Computed values

1. LiSc2BiO6 in R3, substitutional Sb impurity at the Bi site, dopant: Sb, 14.3%: HISS (remark: doubtful: the cell isn't fully relaxed) theoretical maximum bandgap in the neighbourhood of the Fermi energy 4.811 eV, theoretical occupied-unoccupied gap 4.811 eV
2. CuAg2TaSSe3 in Cm: PET-OMat-S+D3(BJ) (machine-learned potential) compression modulus 31 GPa
3. Sc2InGaN4 in R3m, neutral N vacancy (next to 6 Sc), 32-atom supercell, referenced to the pure elements: HSE06 hybrid DFT (remark: doubtful: it includes the strain energy of another functional's geometry) E_form 4.63 eV
4. (100)-oriented Ga2BAs2Sb surface in Imm2, 5.8 Å thick film: GGA-PBEsol valence band maximum below the vacuum level 5.12 eV
5. diiron silicide in P-3m1, substitutional Pd impurity at the Fe site (next to 2 Fe and 6 Si), 1 out of 24: SevenNet-l3i5 (machine-learned potential) substitutional energy 0.60 eV
6. W2Mo2S3Te5 in P3m1: r2SCAN+rVV10 lattice parameter a 3.396 Å, cell length c 27.09 Å
7. Ba2UCoO6 in Fm-3m, substitutional Nb impurity at the U site, 1 out of 4: HSE06 hybrid DFT net spin magnetisation per cell 9 μ_B, largest single-site spin moment (m_max) 2.662 μ_B
8. Y5Pd2Ag in Fmmm, neutral Pd vacancy, cell size N_atoms = 32: r2SCAN+SOC electronic density of states near the Fermi level (within about 0.4 eV) 1.059 states/eV per atom
9. SrRh2As2 in I4/mmm, substitutional Sb impurity at the As site, 1 out of 10: WC electronic density of states near the Fermi level (within about 0.4 eV) 0.713 states/eV per atom
10. Pd3Sb2S2 in I2_13, neutral B interstitial defect, cell size N_atoms = 28: vdW-DF (remark: doubtful: the cells may differ in a second way, such as a distortion that only some of them made, so their differences needn't come from the stated change) electronic density of states near the Fermi level (within about 0.4 eV) 0.351 states/eV per atom
11. MnFe2Ge in F-43m: PBEsol+DMFT theoretical bandgap energy 0.00 eV
12. Mn2ZnO6 in P-31m, (10-10) surface, 12.4 Å film: HSE06 hybrid DFT work function φ 8.07 eV
13. Pt2CuZn in P4/mmm, Pd substituting for Cu, 1 in 8: GGA-PBEsol substitutional energy 0.44 eV
14. Ti2TaW2N5 in P3m1, substitutional C impurity at the N site (next to 3 Ta and 3 Ti), 1 out of 20: GGA-PBEsol electronic density of states near the Fermi level (within about 0.4 eV) 0.426 states/eV per atom
15. HfWTi2O8 in Cmmm: GGA-PBEsol mean atomic volume 11.1 Å³/atom
16. NbMo2CrN4 in P3m1, substitutional vanadium impurity at the Nb site, 1 out of 4: DFT-LDA electronic density of states near the Fermi level (within about 0.4 eV) 0.520 states/eV per atom